| compound | space group | functional | remark | result |
|---|---|---|---|---|
| GaZr3N | Cmcm, orthorhombic | r²SCAN | - | ΔEf -1.2 eV atom⁻¹ |
| B27-TiB(210) on bcc W(100) | - | r²SCAN+rVV10 | - | ideal work of separation (W_sep) 6.19 J/m^2; shortest nearest-neighbour distance across the interface 2.10 Å; work function of the film minus that of the substrate -0.159 eV |
| monolayer Bi2Te3 on Re(0001) | - | r²SCAN+rVV10 | - | work of separation without relaxation 1.70 J/m^2; vertical separation dz at the interface 2.41 Å; work function Φ of the contact 4.88 eV; change in vacuum level upon adsorption of the 2D material -0.506 eV |
| film of double perovskite Ca3WO6(10-1) on tetragonal CuInSe2(110) | - | r²SCAN+rVV10 with HSE06 band edges | - | valence-band edge of the film above that of the substrate -2.56 eV; conduction-band edge of the film above that of the substrate 1.32 eV |
| P213 CoSi(110) on F-43m ScPtSb(110) | - | r²SCAN+rVV10 | - | shortest nearest-neighbour distance across the interface 2.48 Å; interface dipole potential step ΔV 1.31 eV |
| trigonal MgCl2(0001) on orthorhombic PdF4(100) | - | r²SCAN+rVV10 | - | ideal work of separation (W_sep) 0.134 J/m^2; shortest nearest-neighbour distance across the interface 2.80 Å; interface dipole potential step ΔV -1.70 eV |
| monolayer HfS2 on CoSi2(110) | - | r²SCAN+rVV10 with HSE06 band edges | this method failed a lab check: a barrier's change between two contacts, against spectra | n-type barrier height 0.360 eV; p-type barrier height 1.69 eV |
| PtSeTe/ZrSSe bilayer | - | r²SCAN+rVV10 with HSE06 band edges | unreliable, as it has next to no gap | conduction-band edge of the top layer above that of the bottom layer 0.964 eV |
| Pnma Ca3AsN(110) on Fd-3m Si(111), fit 3 | - | r²SCAN+rVV10 with HSE06 band edges | - | valence-band edge of the film above that of the substrate 0.456 eV; conduction-band edge of the film above that of the substrate 0.971 eV |
| fcc Ag(111) on tetragonal Ga2Te5(100), lattice match 3 | - | r²SCAN+rVV10 | this method failed a lab check: work of separation | ideal work of separation (W_sep) 0.900 J/m^2 |
| tetragonal SrMoO4(001) on rhombohedral LiCoO2(10-14) | - | r²SCAN+rVV10 | - | ideal work of separation (W_sep) 0.890 J/m^2; shortest nearest-neighbour distance across the interface 1.95 Å; interface dipole potential step ΔV -0.153 eV |
| film of cubic Ca3SnO(110) on trigonal SiO2(10-11), lattice match 2 | - | r²SCAN+rVV10 with HSE06 band edges | - | valence-band edge of the film above that of the substrate 6.06 eV; conduction-band edge of the film above that of the substrate -1.56 eV |
| cubic SrS(100) on rhombohedral NaInSe2(01-12), lattice match 2 | - | r²SCAN+rVV10 | - | ideal work of separation (W_sep) 0.225 J/m^2; shortest nearest-neighbour distance across the interface 3.19 Å; interface dipole potential step ΔV -0.359 eV |
| fcc Al(110)/InSe(0001) (P-6m2) | - | r²SCAN+rVV10 with HSE06 band edges | this method failed a lab check: a barrier's change between two metals on one substrate | n-type barrier height -0.257 eV; p-type barrier height 1.36 eV |
| hexagonal CrSb(10-10)/tetragonal Si3Ge(210) [diamond structure (310)] | - | r²SCAN+rVV10 with HSE06 band edges | this method failed a lab check: a barrier's change between two metals on one substrate | n-type barrier height 0.499 eV; p-type barrier height 0.326 eV |
| orthorhombic Cs2S3(010) on cubic GaAs(100) | - | r²SCAN+rVV10 | - | ideal work of separation (W_sep) 0.558 J/m^2; shortest nearest-neighbour distance across the interface 2.32 Å; interface dipole potential step ΔV -2.40 eV |